First-principles data

MgSnSb₂ in I4̄2d, no. 122, Mg_Sn center by r²SCAN+rVV10 with HSE06 band edges (remark: further charges may be stable) → N_unpaired (q = -1) 1, N_unpaired (q = -2) 0.00
YbCuSi in P6₃/mmc, no. 194, (101̄0) facet, top layer a half-occupied layer of CuSi, then a half-occupied layer of CuSi and 2 Yb by r2SCAN meta-GGA → directionally averaged tensile surface stress 0.7 N/m